DFT results

Hf3Co2Ni3 [P-62m] by AM05 (remark: doubtful: it includes the strain energy of another functional's geometry) => formation enthalpy -0.37 eV per atom
TiNbO4 [I-4m2] by DFT (r2SCAN) => density of states within about 0.2 eV of the Fermi energy 0.425 states/eV per atom, DOS spin polarization near E_F 78.52 %, max. atomic spin moment m_s 0.506 μB